Simulation summary

BaO [F-43m] by r2SCAN meta-GGA → computed least direct gap 3.87 eV [expt.: BaO (NaCl type, Fm-3m): smallest direct gap = 3.98 eV (single crystal, 2 K, direct gap at X point)]
La2Th4O11 [No. 8] by HSE06 hybrid DFT → computed least direct gap 5.17 eV
Mg3VO4 [Cmmm] by HSE06 hybrid DFT → computed least direct gap 3.43 eV, density 4.12 g/cm³, energy above competing phases -7 meV/atom
SrNiN [No. 63] by HSE06 hybrid DFT → computed least direct gap 1.00 eV
Cs12Ba6MnMo11O48 [No. 1] by r²SCAN+U → computed least direct gap 0.71 eV
MoO (molybdenum monoxide) [No. 2] by r2SCAN meta-GGA → computed least direct gap 0.79 eV
FePO4 (ferric phosphate) [No. 112] by r²SCAN+U → computed least direct gap 3.13 eV
Fe2SiO4 [I-42d] by HSE06 hybrid DFT → computed least direct gap 2.91 eV, density 4.05 g/cm³, energy above competing phases 21 meV/atom [expt.: Fe2SiO4 (olivine, Pnma): density = 4.3928 g/cm³ (298 K, X-ray diffraction)]
Fe7Te2I10 [No. 12] by r²SCAN+U+rVV10 → computed least direct gap 1.87 eV
Ti3SiO6 [P-1] by r²SCAN+U → computed least direct gap 1.23 eV
Al2Mo3N6 [No. 193] by r2SCAN meta-GGA → computed least direct gap 0.92 eV
Bi6RuO12 [No. 2] by HSE06 hybrid DFT → computed least direct gap 0.58 eV
CoGaSb2 [P212121] by r²SCAN+rVV10 → computed least direct gap 0.74 eV
Rb3Nb2S11 [No. 14] by HSEsol → computed least direct gap 2.42 eV, density 3.02 g/cm³, energy above competing phases 6 meV/atom
MgBe2H6 [No. 15] by HSE06 hybrid DFT → computed least direct gap 6.16 eV
HgAs2S4 [P1] by HSE06 hybrid DFT → computed least direct gap 2.21 eV, computed band gap with spin-orbit coupling 1.57 eV
GeTeSe [No. 15] by r²SCAN+rVV10 → computed least direct gap 0.93 eV
MgB2O4 (magnesium metaborate) [No. 14] by HSE06 hybrid DFT → computed least direct gap 8.15 eV
LiMnFeO3 [Cm] by r²SCAN+U → computed least direct gap 2.11 eV
K2TeSe2 [No. 36] by r²SCAN+rVV10 → computed least direct gap 1.09 eV
NaAuHfO3 [No. 12] by r2SCAN meta-GGA → computed least direct gap 2.35 eV
In2VTe4 [No. 164] by HSE06 hybrid DFT → computed least direct gap 1.13 eV, computed band gap with spin-orbit coupling 1.12 eV
Au2SnO4 [Amm2] by r²SCAN+rVV10 → computed least direct gap 0.37 eV
ClF3 (chlorine trifluoride) [No. 62] by HSE06 hybrid DFT → computed least direct gap 4.94 eV